{"formula": "KRbAsOF5", "sg": "Imm2", "xc": "HSE06", "Debye temperature (elastic) [K]": 197.9}
{"formula": "Ta4NiPt3Si4", "sg": "P-43m", "xc": "PET-OMat-S (machine-learned potential)", "Debye temperature (elastic) [K]": 175.1}
{"formula": "Pd8SSi2", "sg": "No. 12", "xc": "PBEsol", "Debye temperature (elastic) [K]": 269.2}
{"formula": "Ga5Rh2", "sg": "No. 15", "xc": "PBEsol", "Debye temperature (elastic) [K]": 347.5}
{"formula": "AuInSc", "sg": "No. 187", "xc": "PBEsol", "Debye temperature (elastic) [K]": 247.7}
{"formula": "CaHPZn", "sg": "No. 166", "xc": "PBEsol", "Debye temperature (elastic) [K]": 490.4}
{"formula": "CoFeNi2", "sg": "No. 6", "xc": "MACE-MPA-0 (machine-learned potential)", "remark": "doubtful: it relaxed to a cell whose proportions differ from the given one's by over 8%", "Debye temperature (elastic) [K]": 470.7}
{"formula": "In3Pt2Y2", "sg": "No. 12", "xc": "PBEsol", "Debye temperature (elastic) [K]": 219.6}
{"formula": "Al2InP3", "sg": "No. 9", "xc": "GFN1-xTB (tight binding)", "Debye temperature (elastic) [K]": 374.8}
{"formula": "Y5SbBi4", "sg": "Immm", "xc": "PBEsol", "Debye temperature (elastic) [K]": 221.5}
{"formula": "CrRbSe2", "sg": "No. 166", "xc": "PBEsol", "Debye temperature (elastic) [K]": 272.9}
{"formula": "Ir2Ni8Zn", "sg": "No. 12", "xc": "PBEsol", "Debye temperature (elastic) [K]": 434.6}
{"formula": "Al3NbPtW", "sg": "No. 160", "xc": "MACE-MPA-0 (machine-learned potential)", "Debye temperature (elastic) [K]": 361.4}
{"formula": "CaClCs2I3", "sg": "No. 71", "xc": "PBEsol", "Debye temperature (elastic) [K]": 115.3}
{"formula": "Ta2TiW8", "sg": "No. 12", "xc": "PBEsol", "Debye temperature (elastic) [K]": 333.8}
{"formula": "Ti10PdPt", "sg": "C2/m", "xc": "EAM (force field)", "Debye temperature (elastic) [K]": 289.5}
{"formula": "Rb2NaRhCl6", "sg": "P-3m1", "xc": "PBEsol", "Debye temperature (elastic) [K]": 162.7}
{"formula": "Ag2AuNi", "sg": "No. 65", "xc": "PBEsol", "Debye temperature (elastic) [K]": 246.1}
{"formula": "Al3Nb2Pt3", "sg": "No. 59", "xc": "HSE06", "Debye temperature (elastic) [K]": 365.2}
{"formula": "RbGaSbH", "sg": "P3m1", "xc": "PBEsol", "Debye temperature (elastic) [K]": 219.6}
{"formula": "AgAl2Pd6", "sg": "No. 69", "xc": "PBEsol", "Debye temperature (elastic) [K]": 308.6}
{"formula": "La6C2N", "sg": "C2/m", "xc": "PBEsol", "Debye temperature (elastic) [K]": 146.8}
{"formula": "PdPtZr2", "sg": "No. 31", "xc": "PBEsol", "Debye temperature (elastic) [K]": 255.9}
{"formula": "Mo9Ta2", "sg": "No. 2", "xc": "PBEsol", "remark": "doubtful: it relaxed to a cell whose proportions differ from the given one's by over 8%", "Debye temperature (elastic) [K]": 425.5}